formula	symmetry	case	functional	density of states within about 0.2 eV of the Fermi level [states/eV per atom]
TiTa2HfSi4	No. 47	at 10 GPa	DFT (PBEsol)	0.461